DFT results

Within HSE, C on Si's site next to N on C's site in 4H-SiC (P63mc) (in its lowest form at each charge) (remark: not checked against measurements) is found to have a change in defect formation energy at -1.5% volumetric strain under hydrostatic deformation, charge state -1, Fermi level at the VBM of -160 meV, a change in defect formation energy at +1.5% volumetric strain under hydrostatic deformation, charge state -1, Fermi level at the VBM of 150 meV, a formation enthalpy change of the defect in charge state -1 with -2% equibiaxial strain in the (001) plane, Fermi energy at the valence-band edge of -351 meV, a formation enthalpy change of the defect in charge state -1 with +2% equibiaxial strain in the (001) plane, Fermi energy at the valence-band edge of 63 meV, a change in defect formation energy at -1% strain under uniaxial stress along [100] for charge state -1, most favorable orientation, Fermi level at the VBM of -241 meV and a change in defect formation energy at +1% strain under uniaxial stress along [100] for charge state -1, most favorable orientation, Fermi level at the VBM of -66 meV. The Ag_Zn–Si_Zn pair in zincite (zinc monoxide) (charge-state-specific ground-state geometry) was studied in HSE (remark: not checked against measurements), where its change in defect formation energy at -1.5% volumetric strain under hydrostatic deformation, charge state +2, Fermi level at the VBM equals 93 meV, its change in defect formation energy at +1.5% volumetric strain under hydrostatic deformation, charge state +2, Fermi level at the VBM equals -96 meV, its formation enthalpy change of the defect in charge state +2 with -2% equibiaxial strain in the (001) plane, Fermi energy at the valence-band edge equals 318 meV, its formation enthalpy change of the defect in charge state +2 with +2% equibiaxial strain in the (001) plane, Fermi energy at the valence-band edge equals -347 meV, its change in defect formation energy at -1% strain under uniaxial stress along [100] for charge state +2, most favorable orientation, Fermi level at the VBM equals 58 meV and its change in defect formation energy at +1% strain under uniaxial stress along [100] for charge state +2, most favorable orientation, Fermi level at the VBM equals -34 meV.